Task: estimate the DFT (PBE) result for Li₂Fe₃TeO₈ (space group P6₃mc) (+1.5% biaxial strain in the (0001) plane).
Answer: lattice constant a 6.045 Å, lattice constant c 9.786 Å, density 4.687 g/cm³, mean distance to the nearest neighbour 1.975 Å, shortest distance from Fe to its first shell of neighbours 1.975 Å and longest distance from Fe to its first shell of neighbours 2.144 Å

Q: What does DFT (PBEsol) give for Hf₄CN₃ (space group I4/mmm) (at 8 GPa)?
A: The theoretical band gap is 0.00 eV.

Task: estimate the DFT (PBEsol) result for Ga₃N₂P (space group P3m1) (-3% biaxial strain in the (0001) plane).
Answer: volume 13.4 Å³/atom

Task: estimate the optB88-vdW result for GeSi₂O₆ (space group C222).
Answer: theoretical band gap 4.41 eV

Task: estimate the HSEsol result for a two-dimensional structure of GeS₂.
Answer: theoretical smallest direct gap 2.840 eV

Task: estimate the rSCAN result for CoSe (space group P6₃/mmc) (at 3 GPa).
Answer: density of states within about 0.2 eV of the Fermi level 0.772 states/eV per atom and mean Fermi velocity 3.553 10⁵ m/s

Q: What does DFT (PBE) give for Ni₃Sn₂Bi₂ (space group Cm) (+1% uniaxial strain along [100])?
A: The density of states within about 0.2 eV of the Fermi level is 0.523 states/eV per atom, the energy relative to the unstrained cell is 0.524 meV/atom and the uniaxial stress, positive in tension is 0.990 GPa.

Task: estimate the PET-OMat-S (machine-learned potential) result for ScInY₂O₆ (space group R3) (-1% biaxial strain in the (10-10) plane).
Answer: volume 13.4 Å³/atom

Q: What does TPSS give for collapsed tetragonal CaFe₂As₂ (-0.8% biaxial strain in the (110) plane)?
A: The volume is 16.0 Å³/atom.

Task: estimate the DFT (PBE) result for WMoCSi (space group P3m1) (+1% biaxial strain in the (0001) plane).
Answer: volume 12.8 Å³/atom

Q: What does DFT (PBE) give for TaWCo (space group P3m1)?
A: The theoretical band gap is 0.00 eV.

Task: estimate the DFT-LDA result for ordered Ta₀.₂₅Nb₀.₇₅Co₃ (space group Pmm2).
Answer: density of states within about 0.4 eV of the Fermi level 1.118 states/eV per atom